Calculated properties

Crystal  System  Functional  Remark  Result
amorphous SiO₂ surface bearing 4.1 OH groups per nm²  MoCl5 adsorbed, 1.45 nm² supercell, gas pressure 10 Pa  transition-state theory on rev-vdW-DF2//r2SCAN+rVV10  not checked against measurements; one patch of a glass that a learned potential made; the slab has a lower form  lg θeq for molecular adsorption at 250 °C, with no reactions considered -5.9
clean W(110)  tetrakis(dimethylamido)hafnium adsorbed on a full inhibitor layer of methanesulfonic acid (bound by MeSO3H → CH3SO3* + ½ H2; 6.1 per nm²), 1.48 nm² supercell, gas pressure 10 Pa  transition-state theory on r2SCAN+rVV10  not checked against measurements; with estimated vibrations  lg θeq for molecular adsorption at 250 °C, with no reactions considered -8.5
a-Si₃N₄ surface bearing 4.3 NH₂ groups and 4.3 NH groups per nm²  benzaldehyde adsorbed, 1.16 nm² supercell, gas pressure 10 Pa  transition-state theory on HSE06-D3(BJ)//r2SCAN+rVV10  not checked against measurements; one patch of a glass that a learned potential made; the slab has a lower form  lg θeq for molecular adsorption at 250 °C, with no reactions considered -5.4
clean Mo(110)  MoOF4 adsorbed on a full inhibitor layer of bis(dimethylamino)dimethylsilane (bound by SiMe2(NMe2)2 → SiC6H17N2* + ½ H2; 2.0 per nm²), 1.54 nm² supercell, gas pressure 10 Pa  transition-state theory on rev-vdW-DF2//r2SCAN+rVV10  not checked against measurements; its electronic state is in doubt; the inhibitors move aside, over an unknown barrier; with estimated vibrations  lg θeq for molecular adsorption at 400 °C, with no reactions considered 0.0
clean Ru(0001)  (cyclopentadienyl)tris(dimethylamido)hafnium adsorbed on a full inhibitor layer of 1-hexyne (bound by BuCCH → C6H9* + ½ H2; 6.3 per nm²), less one molecule per cell,, 1.57 nm² supercell, gas pressure 10 Pa  transition-state theory on rev-vdW-DF2//r2SCAN+rVV10  not checked against measurements; with estimated vibrations  lg θeq for molecular adsorption at 250 °C, with no reactions considered -11.2